First-principles data

r2SCAN+U predicts that CaFeSnF6 (P42nm) has an other spins edge below the valence band top of 0.84 eV and an other spins edge above the conduction band bottom of 0.02 eV.
r2SCAN predicts that TlHP2O7 (P21/c) has an electron mass (at 13° from the normal to the ab plane) of 0.50 m_e, an electron mass (along b) of 0.51 m_e and an electron mass (at 13° from a) of 0.74 m_e.
r2SCAN shifted to the HSE06 gap predicts that Cs2B12Cl12 (R-3) has a refractive index at 589 nm (across c) of 1.73 and a refractive index at 589 nm (along c) of 1.72.
r2SCAN gives TmPdZn (P-62m) a plasma frequency of 3.98 eV, a rms Fermi velocity of 4.08 ×10⁵ m/s, a resistivity times mean free path of 14.5 ×10⁻¹⁶ Ω m², a lowest plasma frequency of 3.42 eV, a highest plasma frequency of 4.91 eV and a resistivity times mean free path along best axis of 9.40 ×10⁻¹⁶ Ω m².